Computed values

GGA-PBEsol gives rhombohedral Pt$_{4}$S$_{7}$Te (R3m, #160) (remark: doubtful) a hole effective mass m$_{h}$* harmonically averaged over directions of 1.197 m_0.
GGA-PBE gives Li2PbMgP2O8 (P-3) (on the lattice of Li2BaMgP2O8) (remark: doubtful) a hole effective mass m$_{h}$* harmonically averaged over directions of 4.553 m_0.
GGA-PBE gives RbBr2F (P4/mmm) a hole effective mass m$_{h}$* harmonically averaged over directions of 1.905 m_0.
GLLB-SC gives orthorhombic SnPbHf$_{2}$O$_{6}$ (Amm2, #38) ((010) biaxial strain, ε = +2%) (remark: doubtful) a hole effective mass m$_{h}$* harmonically averaged over directions of 1.572 m_0.
GGA-PBEsol predicts that cubic CsPbI$_{3}$ (Pm-3m, #221) has a hole effective mass m$_{h}$* harmonically averaged over directions of 0.114 m_0.
r2SCAN+D3(BJ)-ATM gives triclinic InAl$_{2}$Sb$_{3}$ (P1, #1) (+4.5% strain along [001], no Poisson relaxation) a hole effective mass m$_{h}$* harmonically averaged over directions of 0.132 m_0, an E(ε) − E(0) of 17.80 meV per atom and a uniaxial normal stress (compression negative) of 3.984 GPa.
GGA-PBE predicts that trigonal InAlN$_{2}$ (P3m1, #156) (in the GaAlN$_{2}$ lattice) has a hole effective mass m$_{h}$* harmonically averaged over directions of 0.729 m_0.
r²SCAN predicts that monoclinic InGa$_{3}$Al$_{2}$N$_{6}$ (Cm, #8) (+2% [010] uniaxial strain) has a hole effective mass m$_{h}$* harmonically averaged over directions of 0.529 m_0, an E(ε) − E(0) of 3.999 meV per atom and a uniaxial normal stress (compression negative) of 5.434 GPa.